First-principles data

| compound | space group | method | CBM effective mass [m0] |
|---|---|---|---|
| NaLi2Ag2F5 | Imm2 | GGA-PBE | 0.54 |
| Ag2GeS3 | Cmc2_1 | GGA-PBE | 0.11 |